Computed values

Task: estimate the SevenNet-l3i5 (machine-learned potential) result for the (100) surface of BaMoFeP2 [I-4m2] (5.8 Å film).
Answer: surface energy 1.0 J/m^2

Task: estimate the r2SCAN result for a GaNiPdMn(100) slab [I-4m2, No. 119] (3.8 Å film).
Answer: mean nearest-neighbour distance 2.470 Å, slab thickness between the outermost nuclei 2.339 Å and minimum interatomic distance 2.404 Å

Task: estimate the optPBE-vdW result for Mn2CuGeO6 [R3, No. 146].
Answer: magnetic moment per atom 0.7 μ_B/atom

Task: estimate the HISS result for a VCsCl6(110) slab [F-43m, No. 216] (17.7 Å film).
Answer: computed energy gap 2.5 eV

Q: What does SevenNet-0 (machine-learned potential) give for Rb2Cs2TeSe [Imma, No. 74]?
A: The bulk elastic modulus is 11 GPa.

Q: What does PBEsol give for the (100) surface of LaIr2GeP [P4/nmm] (8.3 Å film)?
A: The work function is 4.0 eV.

Task: estimate the HSE06 result for a neutral Mo vacancy in Mo2C [Pnnm] (24-atom cell) (remark: doubtful: the average over energy may be far from the value at the Fermi level itself, and can even change the other way).
Answer: average DOS within approximately ±0.4 eV of the Fermi level 0.449 states/eV per atom

Q: What does PBEsol give for Ga substituting for Sb (site 3 of 3) in La2Ir3AgSb4 [C222] (1 in 12)?
A: The substitutional energy is 0.3 eV.

Q: What does PBEsol+DMFT give for scandium nickel borocarbide [I4/mmm, No. 139]?
A: The computed energy gap is 0.0 eV.
Experimentally, it has a band gap of 0 eV (a metal, no gap).

Q: What does rVV10 give for a neutral Se antisite on the S site (site 2 of 3) in MoWS3Se [Cm, No. 8] (36-atom cell, from the pure elements)?
A: The energy of formation is 0.7 eV.

Q: What does r2SCAN+SOC give for Zn substituting for Mg in Mg2Rh5B2Ge [P4/mbm] (12.5% Zn)?
A: The average DOS within approximately ±0.4 eV of the Fermi level is 0.212 states/eV per atom.

Q: What does PET-OMAD-S (machine-learned potential) give for In5GaNP4As [R3]?
A: The enthalpy of formation is -0.2 eV atom⁻¹.

Task: estimate the LDA result for an Al2GaPAs2(100) slab [Immm, No. 71] (7.2 Å film) (remark: doubtful: it includes the strain energy of another functional's geometry).
Answer: surface energy 0.8 J/m^2

Q: What does PBEsol+DMFT give for Bi substituting for Fe in Fe3Ge [Pm-3m] (16.7% Bi)?
A: The maximum long-time d-shell magnetic moment in the paramagnetic phase is 2.416 μB and the largest instantaneous d-electron local moment is 2.635 μB.

Task: estimate the LDA result for a CaK2Br4(100) slab [C2/m, No. 12] (6.1 Å film).
Answer: surface energy 0.2 J/m^2

Q: What does r2SCAN give for a neutral Ca antisite on the In site in Ga2InCa5 [Fmmm, No. 69] (32-atom cell)?
A: The average DOS within approximately ±0.4 eV of the Fermi level is 0.775 states/eV per atom.

Task: estimate the r2SCAN+SOC result for GeSi3C3Sn [P1, No. 1].
Answer: average DOS within approximately ±0.4 eV of the Fermi level 0.124 states/eV per atom

Task: estimate the PET-OMat-S (machine-learned potential) result for Si substituting for Ge in Ag3Ca4Ge [R-3m, No. 166] (1 in 4).
Answer: substitutional energy 0.5 eV

Task: estimate the r2SCAN result for In2Ag6Au3 [C2/m, No. 12].
Answer: enthalpy of formation -0.1 eV atom⁻¹

Task: estimate the r2SCAN result for Mo4CP [I422].
Answer: computed energy gap 0.0 eV

Task: estimate the r2SCAN+D3(BJ) result for Ta substituting for Ge in germanium disulfide [P4_2/nmc, No. 137] (1 in 8).
Answer: lattice constant a 3.515 Å, lattice parameter c 11.00 Å, ⟨d⟩ from the doped site to its 4 NNs 2.280 Å and change in average atomic volume 2.147 %

Q: What does LDA give for Na2PbMnBr6 [R3]?
A: The largest local magnetic moment (spin contribution) is 4.770 μB.

Q: What does LDA give for a 2D slab of MoW4S6Te4 [Cm, No. 8] (1 layer)?
A: The electron effective mass m* is 0.66 m_e.

Q: What does r2SCAN give for the (010) surface of Ru3CuAl8 [Immm] (8.3 Å film) (remark: doubtful)?
A: The work function is 3.2 eV.